| Formula | System | Functional | Density of states within about 0.4 eV of the Fermi level [states/eV per atom] |
|---|---|---|---|
| four-layer hexagonal barium ruthenate | Bi on the Ru site (BiRu), 1 in every 8 substituted | DFT (PBEsol) | 0.605 |